Within SevenNet-0 (machine-learned potential), Mg3Sr4 (I4/mmm, no. 139) is found to have a formation energy of -0.02 eV per atom.

Within vdW-DF2, Al8Ni2PtAg3Ir2 (Amm2, no. 38) (remark: doubtful: it includes the strain energy of another functional's geometry) is found to have a formation energy of -0.39 eV per atom.

ZnCa3N (Pm-3m, no. 221) was studied in PET-MAD-S 1.6 (machine-learned potential), where its volume equals 22.8 Å³ per atom.

A neutral V_P center (5-fold site) in Cu3YP2 (P-1, no. 2) (periodic cell with 24 atoms) was studied in HSE12s, where its density of states within about 0.4 eV of the Fermi level equals 0.193 states/eV per atom.